sodium bismuth zirconium sulfide (Na₃Bi₃ZrS₈) (space group R-3m) / WC (remark: doubtful: it includes the strain energy of another functional's geometry) / enthalpy of formation: -0.95 eV/atom
TaSnSSe3 (space group Pm), sheet, 1 layer / r²SCAN+rVV10 (remark: doubtful: it includes the strain energy of another functional's geometry) / enthalpy of formation: -0.63 eV/atom
Hf₂CN (space group P4/nmm) / PET-OMAD-S (machine-learned potential) / enthalpy of formation: -1.53 eV/atom
Mg₂CdS₂Se (space group Cmc2₁) / SCAN (remark: doubtful: it includes the strain energy of another functional's geometry) / enthalpy of formation: -1.32 eV/atom
Ba2SrPbO5 (space group P-42m) / WC (remark: doubtful: it includes the strain energy of another functional's geometry) / enthalpy of formation: -2.17 eV/atom
VCu2 (space group P6/mmm) / DFT-LDA (remark: doubtful: it includes the strain energy of another functional's geometry) / enthalpy of formation: 0.07 eV/atom
Ti₄Ru₂Ir intermetallic (space group P-1) / HSE06 hybrid DFT (remark: doubtful: it includes the strain energy of another functional's geometry) / enthalpy of formation: -0.89 eV/atom
AgLiCdSiSe₂S₂ (space group P1) / r2SCAN meta-GGA / enthalpy of formation: -0.78 eV/atom
strontium gallium germanide (Sr₂Ga₂Ge) (space group C2/m) / DFT (PBEsol) / enthalpy of formation: -0.53 eV/atom
HfTiMoPd intermetallic (space group P4mm) / DFT (PBEsol) / enthalpy of formation: -0.44 eV/atom
Ag7Cu3 (space group P4/mmm) / BEEF-vdW (remark: doubtful: it includes the strain energy of another functional's geometry) / enthalpy of formation: 0.06 eV/atom
La3MnGaS7 (space group P63) / BEEF-vdW (remark: not the ground state; doubtful: it includes the strain energy of another functional's geometry) / enthalpy of formation: -1.76 eV/atom
Ag₅Al intermetallic (space group Cmmm) / SOGGA / enthalpy of formation: -0.07 eV/atom
Ga₆NP₃As₂ (space group Pm) / PET-OMAD-S (machine-learned potential) / enthalpy of formation: -0.30 eV/atom
yttrium aluminum indium nitride (Y₃Al₃In₂N₈) (space group P2/m) / DFT (PBEsol) / enthalpy of formation: -0.98 eV/atom
Sb₂AsTe₂ (space group C2/m) / r²SCAN+D3(BJ) / enthalpy of formation: -0.05 eV/atom
Zr₃Pd₂Al intermetallic (space group P4/mmm) / DFT (PBEsol) / enthalpy of formation: -0.57 eV/atom
scandium platinum germanide (ScPt₂Ge) (space group Cmcm) / r2SCAN meta-GGA / enthalpy of formation: -1.05 eV/atom
GeSi3C3Sn (space group Amm2) / DFT (PBEsol) / enthalpy of formation: 0.25 eV/atom
titanium bismuth oxide (TiBiO₄) (space group Cmcm) / r2SCAN meta-GGA / enthalpy of formation: -2.08 eV/atom
copper manganese telluride (Cu₄MnTe₄) (space group I-42m) / DFT (PBEsol) / enthalpy of formation: -0.04 eV/atom
scandium copper zinc silicide (Sc₃CuZn₃Si₂) (space group P-62m) / BEEF-vdW (remark: doubtful: it includes the strain energy of another functional's geometry) / enthalpy of formation: -0.55 eV/atom
Hf2TiTe6 (space group C2/m), sheet, 1 layer / rVV10 / enthalpy of formation: -0.59 eV/atom
AlGa3Te10 (space group P1) / rVV10 (remark: doubtful: it relaxed to a cell whose proportions differ from the given one's by over 8%) / enthalpy of formation: -0.23 eV/atom